Li4Na2S3 in No. 38 / r2SCAN+rVV10 / volume 16.0 Å³/atom
Al2MgTe4 in No. 227 / r2SCAN+rVV10 / volume 28.7 Å³/atom
CLa4Te4 in No. 215 / r2SCAN+rVV10 / volume 31.9 Å³/atom
Ba2Cl6Mg in No. 225 / DFT (r2SCAN) / volume 25.6 Å³/atom